Cu, +1.5% biaxial strain parallel to (001)
functional: MEAM (force field)
energy difference ΔE with respect to the unstrained lattice: 1.898 meV atom⁻¹
average in-plane normal stress (+ tensile, − compressive): 1.671 GPa